Computed values

Crystal & Method & Remark & Hole barrier [eV] \\
\hline
Hf₃Cr gate on amorphous HfSiO₄ & r2SCAN with HSE06 band edges & a learned potential made the glass; doubtful & 4.76 \\
Nb₃Pt gate on amorphous ZrO₂ & r2SCAN with HSE06 band edges & a learned potential made the glass; doubtful & 3.87 \\
Cd₃Sr gate on amorphous SiO₂ & r2SCAN with HSE06 band edges & a learned potential made the glass; doubtful & 6.08 \\
MoTa on amorphous Al2O3 & r2SCAN with HSE06 band edges & a learned potential made the glass; doubtful & 4.47 \\
Ga₃Ta gate on amorphous SiO₂ & r2SCAN with HSE06 band edges & a learned potential made the glass; doubtful & 4.91 \\
Ru₃Ga gate on amorphous SiO₂ & r2SCAN with HSE06 band edges & a learned potential made the glass; doubtful & 4.65 \\
BaSn gate on amorphous Al₂O₃ & r2SCAN with HSE06 band edges & a learned potential made the glass; doubtful & 5.07 \\
IrPt gate on amorphous SiO₂ & r2SCAN with HSE06 band edges & a learned potential made the glass; doubtful & 4.20 \\
Mo₃Sn gate on amorphous Al₂O₃ & r2SCAN with HSE06 band edges & a learned potential made the glass; doubtful & 4.14 \\
PtRu gate on amorphous HfO₂ & r2SCAN with HSE06 band edges & a learned potential made the glass; doubtful & 3.10 \\
4H-SiC–amorphous Al₀.₅Sc₀.₅O₀.₉₁N₀.₃₉ interface & r2SCAN with hybrid band edges & a learned potential made the glass & 1.02 \\
P-3m1 Co2AlSi2(01-11) on Fm-3m PbS(100) & r2SCAN+rVV10 with HSE06 band edges & this method failed a lab check: a barrier's change between two metals on one substrate & 0.360 \\
Mo₃Sc gate on amorphous HfSiO₄ & r2SCAN with HSE06 band edges & a learned potential made the glass; doubtful & 4.98 \\
4H-SiC–amorphous Ta₀.₈La₀.₂O₂.₃ interface & r2SCAN with hybrid band edges & a learned potential made the glass & 2.09 \\
NbW on amorphous SiO2 & r2SCAN with HSE06 band edges & a learned potential made the glass; doubtful & 5.43 \\
BaLa gate on amorphous Al₂O₃ & r2SCAN with HSE06 band edges & a learned potential made the glass; doubtful & 5.14 \\
Sr₃Fe gate on amorphous ZrO₂ & r2SCAN with HSE06 band edges & a learned potential made the glass; doubtful & 4.33 \\
Pt₃Fe gate on amorphous SiO₂ & r2SCAN with HSE06 band edges & a learned potential made the glass; doubtful & 4.12 \\
amorphous Si0.8La0.2O1.9 on 4H-SiC & r2SCAN with hybrid band edges & a learned potential made the glass & 2.59 \\
Mn₃W gate on amorphous Al₂O₃ & r2SCAN with HSE06 band edges & a learned potential made the glass; doubtful & 4.19 \\
GaSc gate on amorphous ZrO₂ & r2SCAN with HSE06 band edges & a learned potential made the glass; doubtful & 4.29 \\
RuW gate on amorphous HfO₂ & r2SCAN with HSE06 band edges & a learned potential made the glass; doubtful & 3.78 \\
FeTa gate on amorphous HfO₂ & r2SCAN with HSE06 band edges & a learned potential made the glass; doubtful & 4.16 \\
Pm-3m AuZn(100) on Fm-3m PbS(100) & r2SCAN+rVV10 with HSE06 band edges & this method failed a lab check: a barrier's change between two metals on one substrate & 0.624 \\
AuTi gate on amorphous HfO₂ & r2SCAN with HSE06 band edges & a learned potential made the glass; doubtful & 4.22 \\
Cu3Ag on amorphous ZrO2 & r2SCAN with HSE06 band edges & a learned potential made the glass; doubtful & 3.86 \\
Zn gate on amorphous HfO₂ & r2SCAN with HSE06 band edges & a learned potential made the glass; doubtful & 4.00 \\
Ba3Be on amorphous HfO2 & r2SCAN with HSE06 band edges & a learned potential made the glass; doubtful & 4.55 \\
W₃Pt gate on amorphous Al₂O₃ & r2SCAN with HSE06 band edges & a learned potential made the glass; doubtful & 3.80 \\
Ir₃Si gate on amorphous ZrO₂ & r2SCAN with HSE06 band edges & a learned potential made the glass; doubtful & 3.27 \\
Be3Ti on amorphous ZrO2 & r2SCAN with HSE06 band edges & a learned potential made the glass; doubtful & 4.07 \\
Al3Ga on amorphous HfSiO4 & r2SCAN with HSE06 band edges & a learned potential made the glass; doubtful & 4.76 \\